{"formula": "a-SiO2 with a surface OH coverage of 4.1 per nm²", "case": "Si2Cl6 adsorbed, A = 1.45 nm² per cell", "xc": "ωB97M-V//r²SCAN+rVV10", "remark": "not checked against measurements; one patch of a glass that a learned potential made; the slab has a lower form", "adsorption energy of the intact molecule, negative when bound [eV]": -0.84}
{"formula": "model native oxide of Mo: a-MoO3, 4.1 OH nm⁻²", "case": "HfCl4 adsorbed on a full inhibitor layer of butylphosphonic acid (bound by BuPO3H2 + OH* → PC4H10O3* + H2O; 3.4 per nm²), A = 1.46 nm² per cell", "xc": "ωB97M-V//r²SCAN+rVV10", "remark": "not checked against measurements; a structure isn't fully relaxed; includes a rearrangement of the surface; one patch of a glass that a learned potential made", "adsorption energy of the intact molecule, negative when bound [eV]": -1.69}
{"formula": "a-Al2O3 with a surface OH coverage of 7.2 per nm²", "case": "methanethiol adsorbed, A = 1.11 nm² per cell", "xc": "ωB97M-V//r²SCAN+rVV10", "remark": "not checked against measurements; one patch of a glass that a learned potential made; the slab has a lower form", "adsorption energy of the intact molecule, negative when bound [eV]": -0.79}
{"formula": "clean W(110)", "case": "tetrakis(dimethylamido)hafnium adsorbed on a full inhibitor layer of pyridine (bound by pyridine → C5H4N* + ½ H2; 4.7 per nm²), less one molecule per cell,, A = 1.48 nm² per cell", "xc": "optB88-vdW//r²SCAN+rVV10", "remark": "not checked against measurements", "adsorption energy of the intact molecule, negative when bound [eV]": -1.03}
{"formula": "amorphous HfO2 with 6.7 OH per nm²", "case": "bis(dimethylamino)dimethylsilane adsorbed, 1.19 nm² cell", "xc": "r²SCAN+rVV10", "remark": "not checked against measurements; one patch of a glass that a learned potential made", "adsorption energy of the intact molecule, negative when bound [eV]": -1.23}
{"formula": "clean Mo(110)", "case": "MoO2Cl2 adsorbed on a full inhibitor layer of butylamine (bound by BuNH2 → C4H10N* + ½ H2; 5.9 per nm²), A = 1.54 nm² per cell", "xc": "r²SCAN+rVV10", "remark": "not checked against measurements; it binds more strongly between the inhibitors; the adsorbed precursor is ionized, so this holds only at about one per cell", "adsorption energy of the intact molecule, negative when bound [eV]": -0.73}
{"formula": "bare Cu(111)", "case": "RuO4 adsorbed on a full inhibitor layer of aniline (bound by aniline → C6H6N* + ½ H2; 5.4 per nm²), less one molecule per cell,, 1.48 nm² cell", "xc": "rev-vdW-DF2//r²SCAN+rVV10", "remark": "not checked against measurements; it binds more strongly between the inhibitors; the adsorbed precursor is ionized, so this holds only at about one per cell", "adsorption energy of the intact molecule, negative when bound [eV]": -0.53}
{"formula": "amorphous Si3N4 with 4.3 NH2 and 4.3 NH per nm²", "case": "MoO2Cl2 adsorbed on a full inhibitor layer of HCOOH (bound by HCOOH + NH2* → CHO2* + NH3; 4.3 per nm²), 1.16 nm² cell", "xc": "optB88-vdW//r²SCAN+rVV10", "remark": "not checked against measurements; one patch of a glass that a learned potential made; the slab has a lower form", "adsorption energy of the intact molecule, negative when bound [eV]": -0.95}
{"formula": "clean TiN (100) facet", "case": "tricarbonyl(1,3-cyclohexadiene)ruthenium adsorbed on a full inhibitor layer of butanal (bound by butanal → C4H7O* + ½ H2; 5.6 per nm²), A = 1.78 nm² per cell", "xc": "r²SCAN+rVV10", "remark": "not checked against measurements; its electronic state is in doubt", "adsorption energy of the intact molecule, negative when bound [eV]": -0.65}
{"formula": "NH2/NH3-terminated AlN(0001) (75%/25% of top-layer Al sites) after N-H* + MoF6 → N-MoF5* + HF", "case": "H2 adsorbed, A = 1.00 nm² per cell", "xc": "optB88-vdW//r²SCAN+rVV10", "remark": "not checked against measurements; the polar slab has an unscreened field; the precursor's own reaction is doubtful; the reference surface relaxed to a lower form", "adsorption energy of the intact molecule, negative when bound [eV]": -0.11}
{"formula": "clean C54-TiSi2(001)", "case": "HfCl4 adsorbed on a full inhibitor layer of butylphosphonic acid (bound by BuPO3H2 → PC4H10O3* + H*; 3.8 per nm²), A = 1.57 nm² per cell", "xc": "r²SCAN+rVV10", "remark": "not checked against measurements; the slab has a lower form", "adsorption energy of the intact molecule, negative when bound [eV]": -1.36}
{"formula": "clean Ru(10-10)", "case": "HfCl4 adsorbed, A = 0.92 nm² per cell", "xc": "RPBE//r²SCAN+rVV10", "remark": "not checked against measurements; its electronic state is in doubt; r2SCAN+rVV10's magnetism here may be an artefact", "adsorption energy of the intact molecule, negative when bound [eV]": -2.03}
{"formula": "OH-covered Cu2O(100) (5.6 bridging OH per nm²), a model for native Cu oxide", "case": "MoCl5 adsorbed on a full inhibitor layer of butanethiol (bound by BuSH + OH* → C4H9S* + H2O; 5.6 per nm²), less one molecule per cell,, A = 1.43 nm² per cell", "xc": "optB88-vdW//r²SCAN+rVV10", "remark": "not checked against measurements", "adsorption energy of the intact molecule, negative when bound [eV]": -1.19}
{"formula": "a-TiO2 with a surface OH coverage of 4.1 per nm²", "case": "H2 adsorbed on a full inhibitor layer of (dimethylamino)trimethylsilane (bound by SiMe3(NMe2) + H* → SiC3H9* + C2H7N; 3.4 per nm²), A = 1.46 nm² per cell", "xc": "r²SCAN+rVV10", "remark": "this method missed its lab check on layers' densities and losses; one patch of a glass that a learned potential made", "adsorption energy of the intact molecule, negative when bound [eV]": -0.10}
{"formula": "amorphous Ta2O5 with 4.7 OH per nm²", "case": "tricarbonyl(1,3-cyclohexadiene)ruthenium adsorbed, 1.27 nm² cell", "xc": "HSE06-D3(BJ)//r²SCAN+rVV10", "remark": "not checked against measurements; one patch of a glass that a learned potential made; the slab has a lower form", "adsorption energy of the intact molecule, negative when bound [eV]": -1.29}
{"formula": "clean p(2×2)-reconstructed Si0.5Ge0.5(100) surface with asymmetric dimers", "case": "BCl3 adsorbed, A = 1.22 nm² per cell", "xc": "rev-vdW-DF2//r²SCAN+rVV10", "remark": "not checked against measurements; one random arrangement of the alloy", "adsorption energy of the intact molecule, negative when bound [eV]": -0.39}